[harmonic transition-state theory on r2SCAN+rVV10//rev-vdW-DF2] RhH(PF₃)₄* dissociation into RhH(PF₃)₃* and PF₃* on Rh(111) with 5.7 preadsorbed NH per nm², in-plane cell area 1.57 nm² (remark: the same calculation in rev-vdW-DF2 missed its lab check on clean surfaces' barriers; any barrier to entering the layer is left out; the slab's lower magnetic state isn't used; may be too fast, as any rise to the separated fragments isn't counted): base-10 logarithm of the reaction probability per incident gas molecule at 300 °C, if not blocked by the layer = 0.0
[harmonic transition-state theory on optB88-vdW//rev-vdW-DF2] the reaction (CH3)2NNH2* → N(CH3)2* + NH2* on Ru(0001) precovered with 1.3 hfac per nm², 1.59 nm² cell, hfac: hexafluoroacetylacetonate (remark: the same calculation in rev-vdW-DF2 missed its lab check on clean surfaces' barriers; any barrier to entering the layer is left out; may be too fast, as any rise to the separated fragments isn't counted): base-10 logarithm of the reaction probability per incident gas molecule at 300 °C, if not blocked by the layer = 0.0
[harmonic transition-state theory on rev-vdW-DF2] reaction Ir(MeCp)(cod)* → Ir(cyclo[CCH2CH2CHCHCH2CH2CH])(MeCp)* + H* on Ir(211) precovered with 7.7 O per nm², 1.82 nm² cell, cod: 1,5-cyclooctadiene (remark: this method missed its lab check on clean surfaces' barriers; may be too fast, as any rise to the separated fragments isn't counted): base-10 logarithm of the reaction probability per incident gas molecule at 300 °C, if not blocked by the layer = -5.0
[harmonic transition-state theory on RPBE//rev-vdW-DF2] reaction Si2Cl6* → SiCl2SiCl3* + Cl* on Si-terminated CoSi2(111) precovered with 2.7 Me-amd per nm², 1.49 nm² cell, Me-amd: N,N'-dimethylacetamidinate (remark: the layer has a lower arrangement that the search missed; the barrier may be too low, as DFT didn't follow the whole path; may be too fast, as any rise to the separated fragments isn't counted): base-10 logarithm of the reaction probability per incident gas molecule at 300 °C, if not blocked by the layer = -13.6
[harmonic transition-state theory on optB88-vdW//rev-vdW-DF2] surface reaction Mo((CH₃)₃CN)2(N(CH₃)₂)2* -> Mo((CH₃)₃CN)2(N(CH₃)₂)* + N(CH₃)₂* on NH/Mo(321) at 9.0 NH per nm², in-plane cell area 1.67 nm² (remark: the same calculation in rev-vdW-DF2 missed its lab check on clean surfaces' barriers; the layer rearranges into a higher form than its reference, and a lower one may exist; the search may have missed a lower arrangement of the layer; any barrier to entering the layer is left out; may be too fast, as any rise to the separated fragments isn't counted): base-10 logarithm of the reaction probability per incident gas molecule at 300 °C, if not blocked by the layer = 0.0